Computed values

Formula & Symmetry & Functional & Formation energy [eV/atom] \\
\hline
ZrTa2V6 & No. 141 & r²SCAN & 0.0 \\
Mn5FeGe2 & No. 115 & r²SCAN+rVV10 & -0.2 \\
LiGaGeS4 & I-4 & HSEsol & -0.8 \\
LiLaMgIrO6 & R3 & r²SCAN & -2.2 \\